DFT results

Mn2TaAl5Ti [Cm, #8] was studied in optPBE-vdW, where its density of states within about 0.2 eV of the Fermi level equals 0.695 states/eV per atom.

Na2BaGeSSe3 [Cm, #8] was studied in DFT-HSE06, where its lattice constant a equals 8.045 Å, its lattice constant b equals 10.83 Å, its lattice constant c equals 6.409 Å, its density equals 3.982 g/cm³ and its mean distance to the nearest neighbour equals 2.527 Å.